compound, space group, method, density of states within about 0.2 eV of the Fermi level [states/eV per atom]
PtNiSi₂, Pmn2₁, r2SCAN meta-GGA, 0.271